Computed values

With GGA-PBE, we obtain for ordered Ba$_{0.5}$Sr$_{0.5}$O [P4/mmm] (remark: doubtful: the cell and its end members may not have kept one structure) a formation energy referenced to the Fm$\bar{3}$m phases of BaO and SrO of 50.67 meV per atom.